Simulation summary

crystal	case	theory	remark	(+1/-1) charge transition level above the VBM of monoclinic HfO2 [eV]
oxygen-vacancy–fluorine complex near the interface of m-HfO2(001) grown on a-SiO2	d = 0.2 Å from interface 1 into m-HfO2	TASK	one site in one model; the defect moves or rebonds away from this site; includes a wider rearrangement of the stack; its depth differs with its charge; the same calculation in HSE06 missed its lab check	4.25